Computed values

DFT (PBEsol) predicts that the barium disilicide (11-20) surface in #191 (slab thickness = 8.2 Å) has a density of states within about 0.2 eV of the Fermi energy of 0.305 states/eV per atom.
DFT (r2SCAN) gives BAl2N3 in #8 (remark: doubtful: it includes the strain energy of another functional's geometry) a formation energy from the elements of -1.34 eV atom⁻¹.
PET-OMat-S (machine-learned potential) gives TaW2Mo2N5 in #187 a bulk modulus of 348 GPa.
DFT (r2SCAN) gives the cadmium antimonide (010) surface in #61 (slab thickness = 8.4 Å) an IP of 4.66 eV.
optB86b-vdW+U predicts that the zinc metastannate (001) surface in #12 (slab thickness = 12.0 Å) (remark: doubtful: it includes the strain energy of another functional's geometry) has a γ_surf of 0.92 J/m^2.
PET-MAD-S 1.6 (machine-learned potential) predicts that MgZnSe2 in P3m1 has a G_Hill of 21.55 GPa, an isotropic Young's modulus in the Voigt–Reuss–Hill (VRH) scheme of 56.88 GPa, an elastic constant C11 of 83.06 GPa, an elastic constant C12 of 38.87 GPa, an elastic constant C13 of 33.31 GPa and an elastic constant C33 of 97.22 GPa.
SevenNet-l3i5 (machine-learned potential) predicts that CoAs2 in P21/c has a formation energy from the elements of -0.34 eV atom⁻¹. In the lab, it shows a formation enthalpy of -92.1 kJ/mol.
DFT (PBE) predicts that the CaMgC2N4 (010) surface in #12 (slab thickness = 3.4 Å) has a conduction band minimum below the vacuum level of 1.72 eV.
DFT (PBEsol) predicts that an In atom occupying a Sn lattice site (In_Sn) (next to 4 Ge) in ordered Sn0.5Ge0.25Si0.25 in #156 (1 in every 16 substituted) has a substitution energy of 0.16 eV.
PBE+D3(BJ) gives a Sb atom occupying a Mo lattice site (Sb_Mo) in NbMoS2Se2 in #156 (1 in every 4 substituted) (remark: doubtful: the cell isn't fully relaxed) a substitution energy of 4.14 eV.
DFT (r2SCAN) predicts that a Pb atom occupying a Cd lattice site (Pb_Cd) (next to 8 Cd and 2 Sb) in Cd6SnSb in #123 (16.7% Pb substitution) (remark: doubtful) has a density of states within about 0.4 eV of the Fermi energy of 0.427 states/eV per atom.
DFT (PBE) gives Hf3SSe5 in #8 a directional harmonic mean hole mass ⟨1/mh*⟩⁻¹ of 0.261 m0.
PET-MAD-S 1.6 (machine-learned potential) gives the (100) surface of Al4N3F3 in C2 (8.2 Å film) a γ_surf of 1.01 J/m^2.
DFT (r2SCAN) predicts that Ag substituting for Ru in Heusler TiAlRu2 in Fm-3m (1 in 16) (remark: doubtful: the average over energy may be far from the value at the Fermi level itself, and can even change the other way) has a density of states within about 0.4 eV of the Fermi energy of 0.523 states/eV per atom.
RPBE gives monoclinic Cr3Se4 a density of states within about 0.2 eV of the Fermi energy of 0.290 states/eV per atom, a spin polarisation in the vicinity of the Fermi level of 99.61 % and a highest spin magnetic moment among all atomic sites of 3.463 Bohr magnetons. In experiments on it, the ordered moment is 4 μB (for Cr, 4.2 K, Cr I site).
hybrid DFT (HSE06) gives a Sb atom occupying a Si lattice site (Sb_Si) in silicon dioxide in #182 (8.33% Sb substitution) a theoretical widest band gap in the vicinity of the Fermi level of 3.097 eV, a theoretical energy gap between occupied and unoccupied states of 1.788 eV, a total magnetization of the cell of 1 Bohr magnetons and a highest spin magnetic moment among all atomic sites of 0.256 Bohr magnetons. As measured, undoped SiO2 (amorphous, fused silica) has a band gap of 9.0 eV (298 K).